Computed values

optB86b-vdW on r²SCAN geometries run on Mo2C in Pbcn, Cd on C's site, rich limits set by the pure elements or spontaneous vacancies, ignoring other compounds (remark: not checked against measurements) finished: solution energy (Mo-rich, Cd from bulk Cd) = 7.19 eV, solution energy (C-rich, Cd from bulk Cd) = 7.75 eV
PBEsol on rescaled r²SCAN geometries run on Au in Fm-3m, free-standing 1.19 nm thick (111) film, 5 atomic layers, with 6.8 N atoms/nm² adsorbed in an ordered layer on the top face, 300 K, current along [1-21] (remark: not checked against measurements) finished: ballistic conductance per width = 8.78 G₀/nm, ballistic conductance per cross-sectional area = 0.578 ×10¹⁵ S/m², ratio to the bulk's ballistic conductance per area = 0.654, ratio to the bulk's conductivity (at the same constant relaxation time) = 0.401, ratio to the clean film's ballistic conductance (along the same crystal direction) = 0.666
HSE06 ΔSCF run on atomistic model 2 of SiO₂ on the (001) surface of silicon, Si atom (bonded to 2 O at 1.60 to 1.62 Å, 1 H at 1.69 Å and 1 Si at 2.26 Å; bonded to the added H; 0.4 Å into the amorphous SiO2 from the interface) at interstitial H (charge +1; 0.3 Å into the Si from the interface) in a stack (remark: atoms' shifts narrowly missed their lab check; one small model of the interface; the frozen core made Si's shifts 12% too large in test molecules; includes this model's interface dipole) finished: core-level Si 2p binding-energy shift (relative to the mean line inside the Si without the defect) = 2.97 eV
r2SCAN run on amorphous 1:2:1 indium-gallium-zinc oxide, O atom (bonded to 2 Ga and 2 Zn; 3.69 Å from the defect) at an O vacancy with one H 3.3 Å away (charge -1; as H on metal; the missing O was bonded to 2 Ga and 1 Zn; the metals nearest to the vacant site are In at 1.5 Å, Ga at 1.8 Å, Zn at 2.1 Å, In at 3.2 Å and Ga at 3.3 Å) (remark: such values missed their lab check; a learned potential made the glass; metals trap two of the electrons, and in HSE06 such forms are almost never as stable as charge +1; the sign means little, as η is near 1) finished: quadrupole coupling C_Q of ¹⁷O = -2.05 MHz, field-gradient asymmetry η = 0.99